Computed values

According to the learned potential PET-MAD (on structures that it relaxed and DFT didn't), orthorhombic In2NbMoS4 (space group Pmm2) (ion: In, by: vacancy) has a diffusion barrier of indium vacancies along the easiest route, computed with a machine-learning force field (MLFF) of 0.03 eV.